Simulation summary

diamond cubic Si [Fd-3m], Au on Si's site next to interstitial F, charge +2, Cs but nearly C3v symmetry / r²SCAN / F-Si bond distance at the defect in the 64-site cell with one k-point 1.622 angstrom / net μ_spin 0 Bohr magnetons